MgGa2SiN4 in Pc, monoclinic | PBE | ρ_calc 4.56 g/cc | E_hull (compound itself excluded from the hull) 26 meV/atom | atomisation energy per atom 4.82 eV per atom
SrRhF7 in C2/m, monoclinic | r²SCAN | ρ_calc 3.88 g/cc | atomisation energy per atom 3.91 eV per atom